First-principles data

With HSE06 hybrid DFT, we obtain for Ba6Ca2Ru3TaO18 (Cm, no. 8) a calculated lowest direct bandgap of 2.72 eV.